Ca$_{2}$AgSi$_{3}$ (space group Fmmm), r²SCAN geometry, a < b < c setting / r2SCAN with spin–orbit coupling / areal ballistic conductance for transport normal to the (111) plane: 0.114 ×10¹⁵ S/m²
YPdTl (space group P$\bar{6}$2m), r2SCAN lattice parameters and atomic positions / LAK / areal ballistic conductance for transport normal to the (0001) plane: 0.539 ×10¹⁵ S/m² / areal ballistic conductance for transport normal to the (10$\bar{1}$0) plane: 0.238 ×10¹⁵ S/m² / areal ballistic conductance for transport normal to the (11$\bar{2}$0) plane: 0.239 ×10¹⁵ S/m² / areal ballistic conductance for transport normal to the (10$\bar{1}$1) plane: 0.514 ×10¹⁵ S/m²
La4C2Br5 (space group Immm), r2SCAN structure, axes a < b < c / r²SCAN (remark: without dispersion, so weakly bound layers or chains may lie too far apart) / areal ballistic conductance for transport normal to the (111) plane: 0.172 ×10¹⁵ S/m²
Ni3Sn-type LaAl$_{3}$, r2SCAN lattice parameters and atomic positions / r²SCAN / areal ballistic conductance for transport normal to the (0001) plane: 0.466 ×10¹⁵ S/m² / areal ballistic conductance for transport normal to the (10$\bar{1}$0) plane: 0.224 ×10¹⁵ S/m² / areal ballistic conductance for transport normal to the (11$\bar{2}$0) plane: 0.226 ×10¹⁵ S/m² / areal ballistic conductance for transport normal to the (10$\bar{1}$1) plane: 0.395 ×10¹⁵ S/m²
CaPd$_{5}$ (space group P6/mmm) / r²SCAN (remark: not checked against measurements) / areal ballistic conductance for transport normal to the (0001) plane: 0.902 ×10¹⁵ S/m² / areal ballistic conductance for transport normal to the (10$\bar{1}$0) plane: 0.615 ×10¹⁵ S/m² / areal ballistic conductance for transport normal to the (11$\bar{2}$0) plane: 0.631 ×10¹⁵ S/m² / areal ballistic conductance for transport normal to the (10$\bar{1}$1) plane: 0.866 ×10¹⁵ S/m² / direction-averaged specific Sharvin conductance: 0.782 ×10¹⁵ S/m²
Ca$_{2}$MgPd$_{2}$ (space group Immm) / r²SCAN (remark: not checked against measurements) / areal ballistic conductance for transport normal to the (111) plane: 0.551 ×10¹⁵ S/m² / direction-averaged specific Sharvin conductance: 0.522 ×10¹⁵ S/m²
LiMgPdSb (space group F$\bar{4}$3m), r2SCAN lattice parameters and atomic positions / HSE06 (remark: the lattice has imaginary phonons at 295 K in one or more functionals) / areal ballistic conductance for transport normal to the (001) plane: 0.113 ×10¹⁵ S/m² / areal ballistic conductance for transport normal to the (110) plane: 0.114 ×10¹⁵ S/m² / areal ballistic conductance for transport normal to the (111) plane: 0.114 ×10¹⁵ S/m²
La2Au (space group Pnma), r2SCAN structure, axes b < a < c / r2SCAN with spin–orbit coupling / areal ballistic conductance for transport normal to the (001) plane: 0.204 ×10¹⁵ S/m² / areal ballistic conductance for transport normal to the (100) plane: 0.342 ×10¹⁵ S/m² / areal ballistic conductance for transport normal to the (010) plane: 0.382 ×10¹⁵ S/m² / areal ballistic conductance for transport normal to the (110) plane: 0.395 ×10¹⁵ S/m² / areal ballistic conductance for transport normal to the (101) plane: 0.303 ×10¹⁵ S/m² / areal ballistic conductance for transport normal to the (011) plane: 0.360 ×10¹⁵ S/m²
Sr$_{2}$GeN$_{2}$ (space group Cmce), r²SCAN geometry, a < b < c setting / LAK (remark: its Fermi surface is small, so slight doping could change this greatly) / areal ballistic conductance for transport normal to the (111) plane: 0.0313 ×10¹⁵ S/m²
KCu$_{4}$As$_{2}$ (space group R$\bar{3}$m), r2SCAN lattice parameters and atomic positions / PBEsol / areal ballistic conductance for transport normal to the (0001) plane: 0.0398 ×10¹⁵ S/m² / areal ballistic conductance for transport normal to the (10$\bar{1}$0) plane: 0.477 ×10¹⁵ S/m² / areal ballistic conductance for transport normal to the (11$\bar{2}$0) plane: 0.456 ×10¹⁵ S/m² / areal ballistic conductance for transport normal to the (10$\bar{1}$1) plane: 0.472 ×10¹⁵ S/m²
NbPd$_{2}$ (space group Immm), r²SCAN geometry, a < b < c setting / HSE06 / areal ballistic conductance for transport normal to the (111) plane: 0.974 ×10¹⁵ S/m²
TaNi$_{2}$TeSe (space group Pnma), after r2SCAN structural relaxation, unit cell with b < a < c / PBEsol (remark: without dispersion, so weakly bound layers or chains may lie too far apart) / areal ballistic conductance for transport normal to the (001) plane: 0.0648 ×10¹⁵ S/m² / areal ballistic conductance for transport normal to the (100) plane: 0.464 ×10¹⁵ S/m² / areal ballistic conductance for transport normal to the (010) plane: 0.412 ×10¹⁵ S/m² / areal ballistic conductance for transport normal to the (110) plane: 0.416 ×10¹⁵ S/m² / areal ballistic conductance for transport normal to the (101) plane: 0.435 ×10¹⁵ S/m² / areal ballistic conductance for transport normal to the (011) plane: 0.404 ×10¹⁵ S/m²
Na2In (space group C2221), r2SCAN structure, axes a < c < b / r²SCAN (remark: its Fermi surface is small, so slight doping could change this greatly) / areal ballistic conductance for transport normal to the (001) plane: 0.0260 ×10¹⁵ S/m² / areal ballistic conductance for transport normal to the (100) plane: 0.0252 ×10¹⁵ S/m² / areal ballistic conductance for transport normal to the (010) plane: 0.0203 ×10¹⁵ S/m² / areal ballistic conductance for transport normal to the (110) plane: 0.0238 ×10¹⁵ S/m² / areal ballistic conductance for transport normal to the (101) plane: 0.0258 ×10¹⁵ S/m² / areal ballistic conductance for transport normal to the (011) plane: 0.0254 ×10¹⁵ S/m²
LiCu$_{2}$Ge (space group Fm$\bar{3}$m), r2SCAN lattice parameters and atomic positions / r2SCAN with spin–orbit coupling / areal ballistic conductance for transport normal to the (001) plane: 0.811 ×10¹⁵ S/m² / areal ballistic conductance for transport normal to the (110) plane: 0.791 ×10¹⁵ S/m² / areal ballistic conductance for transport normal to the (111) plane: 0.807 ×10¹⁵ S/m²
AlB$_{2}$ (space group P6/mmm), r2SCAN lattice parameters and atomic positions / r²SCAN / areal ballistic conductance for transport normal to the (0001) plane: 1.02 ×10¹⁵ S/m² / areal ballistic conductance for transport normal to the (10$\bar{1}$0) plane: 0.744 ×10¹⁵ S/m² / areal ballistic conductance for transport normal to the (11$\bar{2}$0) plane: 0.708 ×10¹⁵ S/m² / areal ballistic conductance for transport normal to the (10$\bar{1}$1) plane: 0.823 ×10¹⁵ S/m²
B2 IrAl (space group Pm$\bar{3}$m) / HSE06 (remark: not checked against measurements) / areal ballistic conductance for transport normal to the (001) plane: 0.287 ×10¹⁵ S/m² / areal ballistic conductance for transport normal to the (110) plane: 0.278 ×10¹⁵ S/m² / areal ballistic conductance for transport normal to the (111) plane: 0.278 ×10¹⁵ S/m² / direction-averaged specific Sharvin conductance: 0.279 ×10¹⁵ S/m²
PdCd (space group P4/mmm) / RPBE (remark: not checked against measurements) / areal ballistic conductance for transport normal to the (001) plane: 0.776 ×10¹⁵ S/m² / areal ballistic conductance for transport normal to the (100) plane: 0.585 ×10¹⁵ S/m² / areal ballistic conductance for transport normal to the (110) plane: 0.497 ×10¹⁵ S/m² / areal ballistic conductance for transport normal to the (101) plane: 0.610 ×10¹⁵ S/m² / areal ballistic conductance for transport normal to the (111) plane: 0.588 ×10¹⁵ S/m² / direction-averaged specific Sharvin conductance: 0.609 ×10¹⁵ S/m²
Hf$_{3}$Te$_{2}$ (space group I4/mmm), r2SCAN lattice parameters and atomic positions / r²SCAN (remark: without dispersion, so weakly bound layers or chains may lie too far apart) / areal ballistic conductance for transport normal to the (001) plane: 0.0640 ×10¹⁵ S/m² / areal ballistic conductance for transport normal to the (100) plane: 0.343 ×10¹⁵ S/m² / areal ballistic conductance for transport normal to the (110) plane: 0.332 ×10¹⁵ S/m² / areal ballistic conductance for transport normal to the (101) plane: 0.337 ×10¹⁵ S/m² / areal ballistic conductance for transport normal to the (111) plane: 0.329 ×10¹⁵ S/m²
RuSb (space group Pnma) / RPBE (remark: not checked against measurements) / areal ballistic conductance for transport normal to the (111) plane: 0.664 ×10¹⁵ S/m² / direction-averaged specific Sharvin conductance: 0.609 ×10¹⁵ S/m²
CrB-type HfPt, r²SCAN geometry, a < c < b setting / LAK (remark: the lattice has imaginary phonons at 295 K in one or more functionals) / areal ballistic conductance for transport normal to the (111) plane: 0.486 ×10¹⁵ S/m²
beta-Ca / HSE06 (remark: not checked against measurements; the lattice has imaginary phonons at 295 K in one or more functionals) / areal ballistic conductance for transport normal to the (001) plane: 0.731 ×10¹⁵ S/m² / areal ballistic conductance for transport normal to the (110) plane: 0.721 ×10¹⁵ S/m² / areal ballistic conductance for transport normal to the (111) plane: 0.704 ×10¹⁵ S/m² / direction-averaged specific Sharvin conductance: 0.720 ×10¹⁵ S/m²
Y$_{2}$Au$_{2}$In (space group P4/mbm), r2SCAN lattice parameters and atomic positions / r2SCAN with spin–orbit coupling / areal ballistic conductance for transport normal to the (001) plane: 0.600 ×10¹⁵ S/m² / areal ballistic conductance for transport normal to the (100) plane: 0.253 ×10¹⁵ S/m² / areal ballistic conductance for transport normal to the (110) plane: 0.246 ×10¹⁵ S/m² / areal ballistic conductance for transport normal to the (101) plane: 0.573 ×10¹⁵ S/m² / areal ballistic conductance for transport normal to the (111) plane: 0.542 ×10¹⁵ S/m²
Cu$_{3}$Al (space group Pmmn), with b the longer of the a and b axes / HSE06 (remark: not checked against measurements) / areal ballistic conductance for transport normal to the (001) plane: 0.934 ×10¹⁵ S/m² / areal ballistic conductance for transport normal to the (100) plane: 1.06 ×10¹⁵ S/m² / areal ballistic conductance for transport normal to the (010) plane: 0.949 ×10¹⁵ S/m² / areal ballistic conductance for transport normal to the (110) plane: 1.01 ×10¹⁵ S/m² / areal ballistic conductance for transport normal to the (101) plane: 1.02 ×10¹⁵ S/m² / areal ballistic conductance for transport normal to the (011) plane: 0.964 ×10¹⁵ S/m²
IrPdB (space group Fdd2), structure optimized with r2SCAN, axes chosen so that b > a > c / PBEsol / areal ballistic conductance for transport normal to the (111) plane: 0.468 ×10¹⁵ S/m²
TiAl3-type TaGa$_{3}$, r2SCAN lattice parameters and atomic positions / PBEsol / areal ballistic conductance for transport normal to the (001) plane: 0.224 ×10¹⁵ S/m² / areal ballistic conductance for transport normal to the (100) plane: 0.204 ×10¹⁵ S/m² / areal ballistic conductance for transport normal to the (110) plane: 0.198 ×10¹⁵ S/m² / areal ballistic conductance for transport normal to the (101) plane: 0.211 ×10¹⁵ S/m² / areal ballistic conductance for transport normal to the (111) plane: 0.204 ×10¹⁵ S/m²
LuNiGa (space group Pnma), after r2SCAN structural relaxation, unit cell with b < a < c / HSE06 / areal ballistic conductance for transport normal to the (001) plane: 0.353 ×10¹⁵ S/m² / areal ballistic conductance for transport normal to the (100) plane: 0.500 ×10¹⁵ S/m² / areal ballistic conductance for transport normal to the (010) plane: 0.572 ×10¹⁵ S/m² / areal ballistic conductance for transport normal to the (110) plane: 0.570 ×10¹⁵ S/m² / areal ballistic conductance for transport normal to the (101) plane: 0.468 ×10¹⁵ S/m² / areal ballistic conductance for transport normal to the (011) plane: 0.528 ×10¹⁵ S/m²
Mo$_{2}$Ni$_{6}$P$_{3}$ (space group Pmmn), r²SCAN geometry, a < c < b setting / r2SCAN with spin–orbit coupling / areal ballistic conductance for transport normal to the (001) plane: 0.306 ×10¹⁵ S/m² / areal ballistic conductance for transport normal to the (100) plane: 0.385 ×10¹⁵ S/m² / areal ballistic conductance for transport normal to the (010) plane: 0.264 ×10¹⁵ S/m² / areal ballistic conductance for transport normal to the (110) plane: 0.379 ×10¹⁵ S/m² / areal ballistic conductance for transport normal to the (101) plane: 0.373 ×10¹⁵ S/m² / areal ballistic conductance for transport normal to the (011) plane: 0.304 ×10¹⁵ S/m²
Os2Al3 (space group I4/mmm), r2SCAN structure / HSE06 / areal ballistic conductance for transport normal to the (001) plane: 0.223 ×10¹⁵ S/m² / areal ballistic conductance for transport normal to the (100) plane: 0.483 ×10¹⁵ S/m² / areal ballistic conductance for transport normal to the (110) plane: 0.504 ×10¹⁵ S/m² / areal ballistic conductance for transport normal to the (101) plane: 0.475 ×10¹⁵ S/m² / areal ballistic conductance for transport normal to the (111) plane: 0.500 ×10¹⁵ S/m²
IrIn2 (space group Fddd), r2SCAN structure, axes a < b < c / HSE06 / areal ballistic conductance for transport normal to the (111) plane: 0.551 ×10¹⁵ S/m²
La$_{3}$Ru$_{8}$B$_{6}$ (space group Fmmm), r²SCAN geometry, a < b < c setting / LAK / areal ballistic conductance for transport normal to the (001) plane: 0.382 ×10¹⁵ S/m² / areal ballistic conductance for transport normal to the (100) plane: 0.560 ×10¹⁵ S/m² / areal ballistic conductance for transport normal to the (010) plane: 0.382 ×10¹⁵ S/m² / areal ballistic conductance for transport normal to the (110) plane: 0.536 ×10¹⁵ S/m² / areal ballistic conductance for transport normal to the (101) plane: 0.553 ×10¹⁵ S/m² / areal ballistic conductance for transport normal to the (011) plane: 0.411 ×10¹⁵ S/m²
ZrTi$_{2}$Ni$_{9}$ (space group R$\bar{3}$m), r2SCAN lattice parameters and atomic positions / HSE06 / areal ballistic conductance for transport normal to the (0001) plane: 0.259 ×10¹⁵ S/m² / areal ballistic conductance for transport normal to the (10$\bar{1}$0) plane: 0.162 ×10¹⁵ S/m² / areal ballistic conductance for transport normal to the (11$\bar{2}$0) plane: 0.158 ×10¹⁵ S/m² / areal ballistic conductance for transport normal to the (10$\bar{1}$1) plane: 0.170 ×10¹⁵ S/m²
Ir2ZnB2 (space group I4/mmm), at the r2SCAN equilibrium geometry / LAK / areal ballistic conductance for transport normal to the (001) plane: 0.0847 ×10¹⁵ S/m² / areal ballistic conductance for transport normal to the (100) plane: 0.227 ×10¹⁵ S/m² / areal ballistic conductance for transport normal to the (110) plane: 0.235 ×10¹⁵ S/m² / areal ballistic conductance for transport normal to the (101) plane: 0.221 ×10¹⁵ S/m² / areal ballistic conductance for transport normal to the (111) plane: 0.232 ×10¹⁵ S/m²